First-principles data

When a C atom (in C5H7O2; bonded to O and 2 C; one of 2 alike) of reacted acetylacetone (enol) (split into C5H7O2 (on Si) and H (on O)) on dried amorphous SiO2, with strained, exposed Si and 1.4 free OH per nm² (coverage 0.69 per nm²) is calculated with r2SCAN on r2SCAN+rVV10 geometries (remark: one small patch, and a learned potential made the glass; the surface is metastable, as it has a lower form; other products may be lower; less sure, as electrons probably drifted into a level that the hole pulls down), the Bader charge on C in the core-hole state, including the charge of the hole is -0.34 e and the adsorbate Bader electron gain in the core-hole state (overstates charge transfer) is 0.18.
When a C–O defect pair (C$_{Al}$–O$_{i}$) in alpha-aluminum(III) oxide (charge -1, atom: C with 3 O at 1.17 to 1.41 Å, part of the defect) is calculated with DFT (r2SCAN), the net Bader charge on C in the ground state is 2.14 e.
We ran r2SCAN on r2SCAN+rVV10 geometries on a C atom (bonded to 2 O and C, and to Mo of the surface) of intact adsorbed CF3COOH on bare Mo(110) (coverage 0.89 per nm²) and found that its C Bader charge (ground state) is 0.75 e, its Bader charge on C in the core-hole state, including the charge of the hole is -0.05 e and its adsorbate Bader electron gain in the core-hole state (overstates charge transfer) is 0.64.
When a C atom (in C4H12NSi; bonded to 3 H and N; one of 2 alike) of the adsorbed product of the step O-H* + SiMe2(NMe2)2 → O-SiMe2(NMe2)* + HNMe2 on hydroxylated monoclinic HfO2(-111), with 2.3 terminal OH and 2.3 bridging OH per nm² (coverage 0.76 per nm²) is calculated with r2SCAN on r2SCAN+rVV10 geometries (remark: the product may have lower forms), the C Bader charge (ground state) is 0.28 e, the Bader charge on C in the core-hole state, including the charge of the hole is -0.81 e, the adsorbate Bader electron gain in the core-hole state (overstates charge transfer) is 0.13 and the CLS_max − CLS_min for C 1s over like atoms (initial state) is 0.15 eV.
When a C atom (bonded to H, C and N, and to Ru of the surface; one of 2 alike) of intact adsorbed 1,3-dimethylimidazol-2-ylidene on pristine ruthenium (0001) substrate (surface coverage 0.99 nm⁻²) is calculated with r2SCAN on r2SCAN+rVV10 geometries, the C Bader charge (ground state) is 0.22 e, the Bader charge on C in the core-hole state, including the charge of the hole is -0.81 e and the adsorbate Bader electron gain in the core-hole state (overstates charge transfer) is 0.87.
When a C atom (in C6H16HfN2; bonded to 3 H and C; one of 2 alike) of the adsorbed product of the step O-H* + O-Hf(NEtMe)3* → (O)2Hf(NEtMe)2* + HNEtMe (earlier: Hf(NEtMe)4 binds at O-H and loses NEtMe as HNEtMe) on Si(100)-(2×1), with one OH and one H on each dimer, and every OH on the same side of the row (coverage 0.85 per nm²) is calculated with r2SCAN on r2SCAN+rVV10 geometries (remark: the product may have lower forms), the C Bader charge (ground state) is -0.01 e, the Bader charge on C in the core-hole state, including the charge of the hole is -1.10 e and the adsorbate Bader electron gain in the core-hole state (overstates charge transfer) is 0.10.
We ran r2SCAN on r2SCAN+rVV10 geometries on a C atom (bonded to 2 F and C; one of 2 alike) of gaseous tetrafluoroethylene (C2F4) (isolated-molecule calculation) and found that its C Bader charge (ground state) is 1.11 e and its Bader charge on C in the core-hole state, including the charge of the hole is 0.26 e.
We ran r2SCAN on r2SCAN+rVV10 geometries on a C atom (in C2H5S; bonded to 3 H and C) of the adsorbed product of the step OH* + EtSH → SEt* + H2O on hydroxylated monoclinic ZrO2(-111), with 4.5 bridging OH per nm² (coverage 0.75 per nm²) (remark: the product may have lower forms) and found that its C Bader charge (ground state) is 0.02 e, its Bader charge on C in the core-hole state, including the charge of the hole is -1.09 e and its adsorbate Bader electron gain in the core-hole state (overstates charge transfer) is 0.17.
We ran r2SCAN on r2SCAN+rVV10 geometries on a C atom (in C6H14NSi; bonded to 3 H and C; one of 4 alike) of reacted SiH3(NiPr2) (split into C6H14NSi (on Ir and O), 2 × H (on Ir) and OH (with O from the slab, with no bond to the surface)) on (111) surface of iridium with 25% of its fcc hollows occupied by oxygen in a 2×2 superstructure (surface coverage 0.98 nm⁻²) (remark: other products may be lower) and found that its C Bader charge (ground state) is -0.04 e, its Bader charge on C in the core-hole state, including the charge of the hole is -1.12 e, its adsorbate Bader electron gain in the core-hole state (overstates charge transfer) is 0.31 and its CLS_max − CLS_min for C 1s over like atoms (initial state) is 0.20 eV.
We ran r2SCAN on r2SCAN+rVV10 geometries on a C atom (bonded to 3 F and C; one of 2 alike) of intact adsorbed hexafluoroacetylacetone (enol) on pristine RuAl(110) (surface coverage 1.00 nm⁻²) and found that its C Bader charge (ground state) is 1.82 e, its Bader charge on C in the core-hole state, including the charge of the hole is 0.82 e, its adsorbate Bader electron gain in the core-hole state (overstates charge transfer) is 0.68 and its CLS_max − CLS_min for C 1s over like atoms (initial state) is 0.06 eV.
When a C atom (in C4F5; bonded to 2 F and C) of reacted hexafluorobutadiene (split into C4F5 (on N) and F (on Si)) on non-crystalline Si$_{3}$N$_{4}$ functionalized with NH$_{2}$ at 4.3 groups/nm² and NH at 4.3 groups/nm² (surface coverage 0.86 nm⁻²) is calculated with r2SCAN on r2SCAN+rVV10 geometries (remark: one small patch, and a learned potential made the glass; the surface is metastable, as it has a lower form; other products may be lower), the C Bader charge (ground state) is 1.06 e.